{"compound": "Cu10 Sc1 Sr1", "space_group": "P6/mmm, #191", "system": "+1.5% [0001] uniaxial strain", "method": "GGA-PBE", "calculated band gap [eV]": 0.00}
{"compound": "NiNb2S5", "space_group": "Cmcm", "system": "-2.25% biaxial strain in the (010) plane", "method": "GGA-PBE", "calculated band gap [eV]": 0.00}